formula, symmetry, system, functional, remark, result, measured
Cl2 Ge1 Y2, R-3m, -, DFT-HSE06, -, theoretical electronic band gap 0.49 eV, -
CaBeO2, P3121, -, DFT-r2SCAN, -, cell volume per atom 10.5 Å^3/atom, -
LuPdPb, F-43m, (110) surface, r2SCAN+rVV10, -, E_vac − E_F 4.08 eV, -
Ba1 P2 Re1 Ru1, I-4m2, -, DFT-PBE, -, E_f -0.74 eV/atom, -
Hg(HF)(AsF6)2, P21/c, -, DFT-HSE06, -, theoretical E_g^dir 5.69 eV, -
SrMnF6, R-3m, -, DFT-r2SCAN, -, largest atomic magnetic moment 2.43 Bohr magnetons; volume magnetization μ_0M 0.00 T; energy by which FM order is favored over the best competing order -1 meV per magnetic atom, -
"Cu: the Cu(111) surface with 2 C and 3 O added, structure 95de7a", -, -, DFT-r2SCAN, -, energy relative to the starting structure -0.97 eV, -
Lu3Si5 contact to 3 × 10²⁰ cm⁻³ doped Si with 1/3 monolayer of Bi in atomic plane 2, -, -, VASP (PBE), -, energy barrier for electrons -0.0774 eV; depth of the Fermi level E_F inside the slab's energy bands 0.077 eV; log₁₀(n-type contact resistivity ρ_c) -9.44 Ω cm²; log₁₀ of the contact resistivity for p-type doping -8.25 Ω cm², -
Ni1 Ra1 Si1(101), Pnma, without spin polarization, DFT-r2SCAN, -, E_surf 0.51 J/m², -
B3 ZnO, -, -, DFT-HSE06, -, theoretical E_g^dir 2.43 eV, band gap = 3.27 eV (zinc blende)
Mg-doped InP (10^16.3 cm⁻³) grown at 750 °C with an anion share of 1, -, -, HSE (33% exact exchange) defect energies in mass action, "in holes, at the solubility limit", log10 of the maximum achievable doping in cm⁻³ 16.41, -
B3 Rh1 S3, Cm, -, DFT-HSE06, -, theoretical E_g^dir 3.18 eV, -
kermesite (Sb2OS2), P-1, -, DFT-HSE06, -, theoretical electronic band gap 1.96 eV, -
CuXeI, P4/nmm, -, DFT-r2SCAN, -, ε_elec from r2SCAN 3.51, -
Ba1 C1 Ru3, Pm-3m, -, DFT-r2SCAN, -, cell volume per atom 15.5 Å^3/atom, -
La2 Pb1 Ru2, Cmmm, without spin polarization, DFT-r2SCAN, -, cell volume per atom 26.0 Å^3/atom, -